Simulation summary

- Ti2Si2O7 (space group C2/m), under uniaxial strain of +2.25% in the [010] direction: PBEsol longest Ti bond length in the first coordination shell 2.096 Å, average transverse strain -0.846 %
- Pt5NiGe3 (space group Amm2): SevenNet-l3i5 (machine-learned potential) Voigt–Reuss–Hill shear modulus 22.17 GPa, Young's modulus E in the Hill approximation 63.77 GPa, isotropic Poisson ratio (VRH) 0.438, longitudinal wave speed cL in a polycrystal 3.648 km/s, aggregate shear-wave velocity VS 1.212 km/s, elastic-constant Debye temperature TD 165.3 K